Simulation summary

amorphous InGaZnO4 of low density (5.53 g/cm³), Zn atom (bonded to 3 O; 3.21 Å from the defect) at an O vacancy (charge +2; the missing O was bonded to 2 In and 1 Zn; nearest metals Zn at 2.8 Å, In at 2.9 Å, Zn at 3.2 Å, In at 3.3 Å and Ga at 3.6 Å) / LAK on r2SCAN geometries (remark: such values missed their lab check; a learned potential made the glass) / C_Q(⁶⁷Zn) 47.9 MHz